Calculated properties

| Formula | Symmetry | Case | Theory | Defect formation energy [eV] |
|---|---|---|---|---|
| WTaS2Se2 | P3m1 | neutral W antisite on the Ta site, 24-atom simulation cell, with respect to the elemental phases | PBE+D3(BJ) | 0.7 |